DFT (r2SCAN) predicts that LuYSi2O7 in C2/m (-0.5% equibiaxial strain in (100)) has a calculated band gap of 5.4 eV. mBJ predicts that SnGe4Si in C2 has a calculated band gap of 0.7 eV. HSE06@PBE predicts that GaAlSe3 in C2/m has a calculated band gap of 0.9 eV. optB86b-vdW gives CoPtAl2 in P4/mmm a calculated band gap of 0.0 eV. DFT (PBE) gives SnP3 (tin triphosphide) in R-3m (+4.5% uniaxial strain parallel to [0001]) a calculated band gap of 0.0 eV. DFT (PBE) predicts that ordered Ge0.25Si0.75O2 in Immm has a calculated band gap of 3.6 eV. HSEsol predicts that SnPbGe2Si16 in Pm (+4.5% biaxial strain in the (001) plane) (remark: doubtful: the step to a band edge, which was taken from another method's bands, may not hold here) has a calculated band gap of 0.0 eV. DFT (PBE) predicts that Sn2Cu3V3 in P-6m2 (with the lattice vectors of Mn3Cu3Sn2) has a calculated band gap of 0.0 eV. DFT (PBEsol) gives a two-dimensional structure of ZrSe2 (zirconium diselenide) a calculated band gap of 0.3 eV. SCAN predicts that Pb2SnHfO6 in P4/mmm has a calculated band gap of 2.8 eV. revPBE gives VMoS5 in I4mm a calculated band gap of 0.0 eV. RPBE gives a sheet of MoSnS4 a calculated band gap of 0.0 eV.